DFT results

[PBE+D3(BJ)] SnO2 (P-3m1), sheet, 1 layer: E_vac − E_CBM = 5.76 eV [expt.: SnO2 (P42/mnm): electron affinity 4.3 eV]
[PBEsol] NiCuAl (I4mm): cell length a = 2.918 Å, cell length c = 8.242 Å, volumetric mass density = 7.061 g/cc, mean nearest-neighbour distance = 2.454 Å, minimum nearest-neighbour distance = 2.434 Å
[SCAN] HfTiSiGe (Pm): DOS within ~0.4 eV of EF = 0.323 states/eV per atom
[PBE] Pt2Co2Ga3Al3 (Pm): average distance from Co to its 11 nearest neighbors = 2.621 Å
[PBE+D3(BJ)] 4H-SnS2, two-dimensional (2D) nanosheet, 1 layer: cleavage energy Ecl = 0.31 J m-2
[PBEsol] MgHg2 (C2/m): cell length a = 11.37 Å, cell length b = 3.301 Å, cell length c = 7.049 Å, volumetric mass density = 11.18 g/cc, mean nearest-neighbour distance = 2.954 Å, lattice angle β of the conventional cell = 107.2 deg
[PBE+D3(BJ)] MoSeTe (P3m1), two-dimensional (2D) nanosheet, 1 layer (remark: doubtful): ionization energy = 5.47 eV
[PBEsol] AuCuSnBi(11-20) (P3m1), 4.4 Å film: E_vac − EF = 4.38 eV
[GLLB-SC] Cd2HgCl6 (C2/m), two-dimensional (2D) nanosheet, 2 layers: calculated direct band gap = 4.713 eV
[PBE] GeSi2O6 (C2), substitutional Ga impurity at the Si site (GaSi), 12.5% Ga: total magnetic moment per cell = 1 Bohr magnetons, maximum site-projected spin moment = 0.147 Bohr magnetons
[RPBE] CsLaNF(11-20) (R3m), 5.8 Å film: ionization energy = 1.30 eV
[PBEsol] MoMn (Cmmm), (100) surface, 10.9 Å film: E_vac − EF = 3.37 eV
[PBE] wurtzite ZnO(11-20) (P6_3mc), 9.9 Å film: γ_surf = 0.90 J m-2
[PBE] CsRb4Ca2As3 (I4/mmm) (remark: doubtful): elastic modulus C44 = 8.70 GPa, polycrystalline Poisson's ratio ν (Hill average) = 0.249, polycrystalline P-wave velocity = 3.091 km/s, shear sound speed (polycrystalline) = 1.787 km/s, θD from the mean sound velocity = 175.8 K
[r²SCAN] ZrTiGeSi3(100) (C2), 8.7 Å film: DOS within ~0.2 eV of EF = 0.421 states/eV per atom
[PBE+D3(BJ)] NaTiWO4 (P3m1), two-dimensional (2D) nanosheet, 2 layers: cleavage energy Ecl = 0.68 J m-2